According to PBEsol, tetragonal PdCo₄Fe₅(101) surface (space group P4/m) (t_film = 10.4 Å) has a DOS within ~0.2 eV of EF of 0.822 states/eV per atom and a largest single-site spin moment (m_max) of 2.997 μ_B.
According to r2SCAN, monoclinic Pb₆SeS₃Te₂ (space group C2) (remark: doubtful) has an electron effective mass of 0.17 m_e.
According to PBEsol+U, monoclinic Cu₂SiSe₃(010) surface (space group Cc) (t_film = 11.6 Å) (remark: doubtful: it includes the strain energy of another functional's geometry) has an E_surf of 0.5 J m-2.
At the HISS+SOC level, a two-dimensional structure of monoclinic Pb₂MgI₆ (space group C2/m) (1L nanosheet) shows a calculated energy band gap of 2.7 eV.
At the HSE06 level, Sb replacing Te (next to 1 Be) in monoclinic Cd₄BeTe₅ (space group Cm) (1 of 15 replaced) (remark: doubtful: it includes the strain energy of another functional's geometry) shows a substitution energy E_sub of 2.0 eV.
According to LDA, O replacing N (site 2 of 7) in monoclinic AlSc₅YN₇ (space group Cm) (1 of 14 replaced) (remark: doubtful: it includes the strain energy of another functional's geometry) has a substitution energy E_sub of -3.0 eV.
According to HISS, the (010) surface of V4Ni2P3 (space group Amm2) (20.9 Å film) (remark: doubtful: it includes the strain energy of another functional's geometry) has an E_surf of 2.1 J m-2.
According to PBEsol, orthorhombic KRbS(100) surface (space group Pnma) (t_film = 12.2 Å) has a conduction band minimum below the vacuum level of 0.9 eV.
According to HSE06, Si substituting for Ga (site 2 of 2) in InGa4Te7 (space group Pmn21) (1 in 8) (remark: doubtful: a missing or small moment may come from starting with too little spin, or none) has a calculated occupied-unoccupied gap of 0.000 eV.
According to PBEsol, cubic Rb₆TeSF₂ (space group Fm-3m) has a V/N of 31 A^3/atom.
According to HSE06, Mn replacing Ge in orthorhombic magnesium germanium nitride (1 of 8 replaced) has a calculated occupied-unoccupied gap of 1.857 eV, a net spin magnetisation per cell of 3 μ_B and a largest single-site spin moment (m_max) of 2.936 μ_B.
According to PBEsol, rhombohedral Cu₂NiSr (space group R3m) has a C13 of 20.52 GPa, a C33 of 107.0 GPa, a C44 of 13.01 GPa, a Poisson's ratio from the Hill-averaged bulk and shear moduli of 0.304, a longitudinal sound velocity vl (polycrystalline) of 4.252 km/s and a vt (polycrystal) of 2.255 km/s.